Sr2CuO3 (Immm), +2% biaxial strain in the (010) plane, other dimensions held by r2SCAN => mean density of states in a window of roughly ±0.2 eV centred on EF 0.120 states/eV per atom, energy relative to the unstrained structure 8.489 meV/atom, average in-plane normal stress (+ tensile, − compressive) 4.467 GPa